DFT results

Task: estimate the r2SCAN+rVV10 result for trigonal CeScBr6 in P-31m, No. 162.
Answer: J_s 0.042 T

Task: estimate the DFT-r2SCAN result for Co2ZnIn5 in P42/m.
Answer: J_s 0.074 T and degree of spin polarisation at the Fermi energy 80 %

Q: What does DFT-r2SCAN give for tetragonal La5Ga2Sb in I4/mcm, No. 140?
A: The J_s is 0.017 T and the degree of spin polarisation at the Fermi energy is 31 %.

Task: estimate the DFT-r2SCAN result for tetragonal CrAm3N5 in I4/mcm, No. 140.
Answer: J_s 1.77 T and degree of spin polarisation at the Fermi energy 100 %